Calculated properties

Formula  System  Functional  Remark  Average In 3d binding energy shift of the 7 In atoms coordinated by 5 O, with respect to the In average in the defect-free film [eV]  Zn 2p BE shift vs. the defect-free film's Zn mean (average of 11 Zn sites) [eV]  Lowest Zn 2p binding energy shift among 11 Zn sites with respect to the Zn average in the defect-free film [eV]  Zn 2p BE shift vs. the defect-free film's Zn mean (highest of 11 sites occupied by Zn) [eV]  Zn 2p binding energy shift scatter (1σ, 11 sites where the selected atom is Zn) [eV]
InGaZnO4 quenched into the amorphous state at 270 K ps⁻¹  metal with a share of the trapped electrons at an O vacancy (charge 0)  HSE06 ΔSCF on r2SCAN geometries  not checked against measurements; a learned potential made the glass; some sites aren't minima in HSE06; some sites include a lasting rearrangement of the glass  -0.24  0.13  -0.47  0.94  0.45